Calculated properties

| formula | system | theory | remark | result |
|---|---|---|---|---|
| hydroxyl-covered monoclinic HfO2(-111) with OH densities of 2.3 nm⁻² (terminal) and 2.3 nm⁻² (bridging) | Cl atom (in ClF, which has no bond to the surface; bonded to F) of reacted ClF3 (split into ClF2 (on Hf) and F (on Hf)), at a coverage of 0.76/nm² | r²SCAN on r²SCAN+rVV10 geometries | other products may be lower | Q_Bader of Cl (ground state) 0.37 e |
| pristine copper (111) substrate | Cl atom (bonded to B, and to Cu of the surface) of intact adsorbed BCl2, at a coverage of 1.14/nm² | r²SCAN on r²SCAN+rVV10 geometries | - | Q_Bader of Cl (ground state) -0.69 e; Q_Bader of Cl (final state, incl. core-hole charge) -0.08 e; gain in QTAIM electron population of the adsorbate due to the core hole (exaggerates the charge transfer) 0.66 |